PBEsol+D3(BJ) predicts that the (11-20) surface of Mg<sub>3</sub>N<sub>2</sub> (trimagnesium dinitride) [R-3c, No. 167] (5.4 Å film) has a calculated band gap E<sub>g</sub> of 0.31 eV. Experimentally, bulk Mg3N2 (anti-bixbyite, Ia-3) has a band gap of 2.8 eV. Hartree-Fock predicts that F substituting for O (next to 1 Hf and 2 Ti) in HfTi2GeO8 [Immm] (1 in 32) has a net μ<sub>spin</sub> per cell of 1 μB and a maximum site-projected spin moment of 0.422 μB. DFT (PBEsol) gives a (110) film of Ti3Co2Cu (about 8 Å thick) a lattice parameter along the a axis of 4.175 Å, a length of lattice vector b of 8.989 Å, an average distance from each atom to its closest neighbor of 2.445 Å and a thickness d from the bottommost to the topmost atom of 6.375 Å. SCAN+rVV10 gives Ba<sub>8</sub>Pd<sub>3</sub>Cu [R-3m, No. 166] a N(E) within ~0.4 eV of E<sub>F</sub> of 0.748 states/eV per atom. r2SCAN+D3(BJ) gives a neutral S-site vacancy (V<sub>S</sub>) (site 3 of 8) in SnZrNb<sub>2</sub>S<sub>8</sub> [P3m1, No. 156] (48-atom cell, from the pure elements) a formation energy of 3.99 eV. DSH+SOC predicts that a substitutional Ga impurity at the In site (Ga<sub>In</sub>) in ordered HgIn<sub>0.5</sub>Al<sub>0.5</sub>Cl<sub>2</sub> [Cm, No. 8] (1 in 4) has a calculated largest gap near E<sub>F</sub> of 1.620 eV and a calculated HOMO-LUMO energy gap ΔE<sub>HL</sub> of 1.620 eV. DFT-LDA gives a neutral La-site vacancy (V<sub>La</sub>) (next to 1 Al and 6 Sn) in La<sub>4</sub>AlSn<sub>3</sub> [Pmm2, No. 25] (32-atom cell, from the pure elements) (remark: doubtful: it includes the strain energy of another functional's geometry) a formation energy of 2.98 eV. WC predicts that CrZrTaC3 [Imm2] has a calculated band gap E<sub>g</sub> of 0.00 eV. DFT (r2SCAN) predicts that neutral Cu at an interstitial site (Cu<sub>i</sub>) in Ge<sub>5</sub>Si<sub>2</sub>C [Cmm2, No. 35] (32-atom cell) has a largest displacement magnitude among host-lattice atoms of 0.099 Å. rev-vdW-DF2+U predicts that Si substituting for B in HZn2BO4 [P21] (25% Si) has a net μ<sub>spin</sub> per cell of 1 μB and a maximum site-projected spin moment of 0.209 μB. MACE-MPA-0 (machine-learned potential) gives the La<sub>2</sub>ScInO<sub>6</sub> (010) surface [P2<sub>1</sub>/c, No. 14] (5.7 Å film) (remark: doubtful) a surface energy σ of 1.02 J/m². r2SCAN0 gives ordered Mg<sub>0.5</sub>Hg<sub>0.25</sub>Zn<sub>0.25</sub>Te [P-4m2, No. 115] a calculated largest gap near E<sub>F</sub> of 2.757 eV and a calculated HOMO-LUMO energy gap ΔE<sub>HL</sub> of 2.757 eV.